Calculated properties

According to ωB97M-V/C-PCM//B3LYP-D4, the aqueous reaction of H2SO5 with GeH(GeH3)(OH)-GeH3 (a model cluster for germanium) that oxidizes the Ge–Ge bond (3 further explicit waters, etchant at 1 mol/L, its parts already together, multistep oxidation) (remark: this method missed its lab check; probably too high, as this functional overestimates saddles with a long O-O bond) has a Gibbs energy of the third transition state relative to the separated reactants (2 Ge-O bonds form, Ge-Ge breaks and O-O breaks, 25 °C) of 116.2 kJ/mol.

At the rev-vdW-DF2 with HSE06 band edges level, the Fe_Zn defect in zinc-blende ZnS [#216] (with the pure elements as reservoirs) (remark: not checked against measurements) shows a formation energy with Fermi level in mid gap of 1.47 eV and a most stable charge with Fermi level in mid gap of 0.00 e.

According to r2SCAN meta-GGA, a Ga atom (bonded to 5 O; 2.96 Å from the defect) at interstitial H (charge -1; as a hydroxyl; nearest metals Zn at 2.2 Å, Zn at 2.5 Å, Ga at 2.7 Å, Ga at 2.8 Å and Ga at 3.0 Å) in a-GaZnO (Ga:Zn = 1:1) (remark: not checked against measurements; a learned potential made the glass; metals trap two of the electrons; without the cell's charged background, about 0.2 eV higher per unit of positive charge; with the core hole its sign may differ) has an initial-state Ga 1s binding-energy shift (relative to its element's mean in the defect-free film) of 0.10 eV and an initial-state Ga 1s binding-energy shift (relative to the same atom without the defect) of -0.07 eV.

At the r²SCAN+rVV10//rev-vdW-DF2 level, the reaction HfCp2Cl2* + SiI3* → HfCp2Cl* + SiClI3* on Si-terminated HfSi(210) (axes b < c < a) (remark: the same calculation in rev-vdW-DF2 missed its lab check; an adsorbate has partly split; only an estimate, as no saddle converged) shows an activation barrier from the separately adsorbed reactants of 1.73 eV.

At the r2SCAN meta-GGA level, the 17 O atoms (those within 4 Å of the defect) at an O vacancy holding two H (charge 0; as two H on metals; the missing O was bonded to 3 In; nearest metals In at 2.0 Å, In at 2.3 Å, In at 2.5 Å, Zn at 2.9 Å and In at 3.4 Å) in amorphous In-Zn oxide (In:Zn = 5:1) (remark: not checked against measurements; a learned potential made the glass) shows a mean initial-state O 1s binding-energy shift (relative to the same atoms without the defect) of -0.07 eV.

At the B2GP-PLYP-D3(BJ)//ωB97X-D3(BJ) level, gaseous SeCl(OSiMe3) (name: chloro(trimethylsiloxo)selenium) (remark: not checked against measurements) shows a vertical ionization energy of 8.57 eV, an adiabatic ionization energy of 8.12 eV, a vertical electron affinity of 0.09 eV, an adiabatic electron affinity of 1.86 eV and an anion vertical detachment energy of 3.47 eV.

According to r2SCAN meta-GGA, an O atom (bonded to 3 Ga; 2.65 Å from the defect) at an O vacancy with one H 3.0 Å away (charge -1; as H on metal; the missing O was bonded to 3 Ga; the metals nearest to the vacant site are Ga at 1.0 Å, Ga at 1.8 Å, Ga at 2.5 Å, Ga at 3.0 Å and Ga at 3.2 Å) in Ga2O3 (amorphous) (remark: such values missed their lab check; a learned potential made the glass; metals trap two of the electrons; includes a lasting rearrangement of the glass) has a quadrupole coupling C_Q of ¹⁷O of 3.60 MHz and a field-gradient asymmetry η of 0.27.

At the PBEsol ΔSCF on r²SCAN+rVV10 geometries level, a surface Zr atom (bonded to 6 O, and to F of the adsorbate; 1.1 Å below the adsorbate-free surface's top heavy atom; one of 2 alike) beside intact adsorbed hexafluorobutadiene on bare, unpassivated (-111) surface of the monoclinic polymorph of ZrO2 (coverage 0.75 per nm²) (remark: its lab check passed, but had no case like this; at best metastable, as a reacted form is lower; less sure for a transition metal in a compound) shows a core-level Zr 3d5/2 binding-energy shift (relative to the substrate's own line) of 0.12 eV.

According to r²SCAN+rVV10, the reaction Si2Cl6 → SiCl3* + SiCl3* (dissociative adsorption; SiCl3 = trichlorosilyl) on bare MgO(100) (1.41 nm² cell) (remark: not checked against measurements; that state lies past the path's highest saddle) has an adsorption energy before reaction (negative if bound) of -1.79 eV.

According to RPBE//r²SCAN+rVV10, the reaction ScBr2* + F* + SiBr4(g) → ScBr3* + SiFBr3(g) at a top Sc atom (originally bonded to 6 F) on ScF3(100) surface at a six-coordinate site (1.62 nm² cell) (remark: not checked against measurements; a state may be metastable) has a reaction energy of the ligand's uptake of 0.83 eV.

At the r²SCAN+rVV10 level, polar orthorhombic HfO2 (Pca2₁) with N on 3.12% of anion sites, charge-compensated by vacancies on 1.56% of O sites (clamped to the polar phase's (001) plane at 0% biaxial strain, in its own lowest orientation, Hf32O61N2 cell) (remark: not checked against measurements) shows a shortest edge of the pseudocubic cell of 5.020 Å, a middle edge of the pseudocubic cell of 5.063 Å and a longest edge of the pseudocubic cell of 5.227 Å.

According to r²SCAN-D4/SMD//B3LYP-D4, the aqueous cleavage of the Al-N bond of AlCl2(H2O)-NH2 (a cluster model of AlN) by acid hydrolysis with H3O⁺ (3 further explicit waters, etchant at 1 mol/L, hydrolysis) (remark: this method missed its lab check; the metal has fewer neighbors than in many solids, so may react far more easily than its film; the metal may hold too few waters; ωB97M-V's barriers on metals are below measured ones) has a Gibbs energy barrier at 25 °C (largest rise from the reactants or any minimum reached first) of 57.6 kJ/mol and a log10 of the Eyring rate per bond in s⁻¹ (25 °C, 1 mol/L of etchant) of 2.7.

According to RPBE, a lone palladium adatom on otherwise adsorbate-free β-Mo2N(001) (remark: the same calculation in r2SCAN+rVV10 missed its lab check on barriers) has a hopping diffusion barrier in the easiest direction of 1.234 eV and a hopping diffusion barrier in the second easiest direction of 1.258 eV.

According to HSE06 hybrid DFT, a pair made of vanadium at the Si position and a C vacancy in 4H-SiC (4H polytype, charge +1, spin 1, on the hexagonal site of C and the hexagonal site of Si, about C3v symmetry, nucleus: Si with 3 C at 1.86 Å, 2.95 Å from the atom with the most spin, mean of 3 alike) has a net spin on the atom (in its Voronoi cell) of 0.035 electrons, a net p spin on the atom (in its PAW sphere) of 0.007 electrons and a net d spin on the atom (in its PAW sphere) of 0.004 electrons.

At the RPBE//rev-vdW-DF2 level, SiH2I2(ads) → SiHI2(ads) + H(ads) on TiSi2(111) (C54 phase, Si termination, I precoverage 5.9 nm⁻²) (1.36 nm² cell) (remark: the layer has a lower arrangement that the search missed; the surface itself rearranges; only an estimate, as no saddle converged) shows an energy of the transition state relative to the gas-phase reactant of 2.37 eV.

According to r²SCAN+rVV10//rev-vdW-DF2, Zn(Me-amd)(C2H5)(ads) → Zn(C2H5)(ads) + Me-amd(ads) on Co(0001) (Me-amd: N,N'-dimethylacetamidinate) (remark: the same calculation in rev-vdW-DF2 missed its lab check; no saddle, as the path falls straight to the products; a reactant or product has no intact minimum) has an energy of the proposed path's top relative to the gas-phase reactant of -2.44 eV.